DFT results

With r2SCAN+D3(BJ), we obtain for the (0 0 1) surface plane of Al (aluminum) in Fm-3m (18.1 Å thick film) a D(E) averaged from about 0.2 eV below to about 0.2 eV above E<sub>F</sub> of 0.374 states/eV per atom.

Calculations on a TiNbO<sub>4</sub>(0 1 0) slab in Cmmm (13.5 Å thick film) with DFT (PBEsol) yield a D(E) averaged from about 0.2 eV below to about 0.2 eV above E<sub>F</sub> of 0.570 states/eV per atom.

Calculations on the (11-20) surface of VSiC2 in R3m (6.2 Å film) with DFT (PBE) yield a D(E) averaged from about 0.2 eV below to about 0.2 eV above E<sub>F</sub> of 0.310 states/eV per atom.

Calculations on a slab model of the (110) surface of NaBi (~12 Å slab cut parallel to {100} of the cubic parent structure, with Li occupying the outermost Na sites) with PW91 (remark: doubtful) yield a D(E) averaged from about 0.2 eV below to about 0.2 eV above E<sub>F</sub> of 0.495 states/eV per atom.

With vdW-DF-cx, we obtain for PtPdSi<sub>2</sub> in P2<sub>1</sub>/m a D(E) averaged from about 0.2 eV below to about 0.2 eV above E<sub>F</sub> of 0.248 states/eV per atom.

Calculations on a Ca<sub>2</sub>AgZn(0 1 0) slab in Amm2 (4.0 Å thick film) with DFT (PBEsol) yield a D(E) averaged from about 0.2 eV below to about 0.2 eV above E<sub>F</sub> of 0.685 states/eV per atom.

With rVV10, we obtain for NbMoS4 in Cm a D(E) averaged from about 0.2 eV below to about 0.2 eV above E<sub>F</sub> of 0.557 states/eV per atom.

With DFT (r2SCAN), we obtain for a Ta<sub>2</sub>Co(1 0 1) slab in I4/mcm (3.9 Å thick film) a D(E) averaged from about 0.2 eV below to about 0.2 eV above E<sub>F</sub> of 1.212 states/eV per atom.

Calculations on a (001) film of VNi2 (about 8 Å thick, with Ag for the outermost Ni) with DFT (PBE) yield a D(E) averaged from about 0.2 eV below to about 0.2 eV above E<sub>F</sub> of 0.883 states/eV per atom.

Calculations on ZrTiC in R3m with DFT-LDA yield a D(E) averaged from about 0.2 eV below to about 0.2 eV above E<sub>F</sub> of 0.532 states/eV per atom and an average Fermi velocity of 3.269 10⁵ m/s.

Calculations on CaF2-type cobalt disilicide with DFT (r2SCAN) yield a D(E) averaged from about 0.2 eV below to about 0.2 eV above E<sub>F</sub> of 0.319 states/eV per atom and an average Fermi velocity of 7.953 10⁵ m/s.

With DFT (PBEsol), we obtain for a β-iron monoboride(0 0 1) slab (6.0 Å thick film) a D(E) averaged from about 0.2 eV below to about 0.2 eV above E<sub>F</sub> of 0.615 states/eV per atom, a DOS spin polarization near E<sub>F</sub> of -41.11 % and a maximum site-projected spin moment of 2.099 Bohr magnetons.